First-principles data

OH-terminated α-cristobalite SiO2(101) bearing 4.9 single Si–OH groups per square nanometer, Fe atom (in FeHO; bonded to O, and to 2 O of the surface) of the adsorbed product of the step O-Fe(C5H5)* + H2O → O-Fe(OH)* + CpH (earlier: FeCp2 binds at O-H and loses Cp as CpH), 0.61 nm⁻² coverage
functional: HSE06 ΔSCF on r²SCAN+rVV10 geometries
remark: not checked against measurements; the product may have lower forms; less sure, as electrons probably drifted into a level that the hole pulls down; about the mean of a spin-split line; functionals disagree widely; less sure for a transition metal in a compound
core-level Fe 2p3/2 binding-energy shift (relative to Fe bonded to 10 C in gaseous FeCp2): 3.02 eV